DFT results

Crystal; Symmetry; Functional; Average electron effective mass [m₀]
C14H18Cl2CrN2; P-1; r2SCAN+rVV10; 3.90
NaCuTiS3; Pnma; DFT (r2SCAN); 1.50
C8H10N14O4; P-1; r2SCAN+rVV10; 3.90
SrGeS2; C2/m; r2SCAN+rVV10; 0.21
Ca4CdO5; C2/m; DFT (r2SCAN); 0.47
KTlReF6; P-31c; DFT (r2SCAN); 2.40
KTeF5; Pbcm; DFT (r2SCAN); 1.10
Mn3OF6; P1; r2SCAN+U; 19.00
FrCmO2; P63/mmc; DFT (r2SCAN); 0.46
Ca2MnN2; C2/m; DFT (r2SCAN); 0.72
dimagnesium carbide; Fm-3m; DFT (r2SCAN); 0.28
InVTe2O8; P21/c; r2SCAN+rVV10; 3.20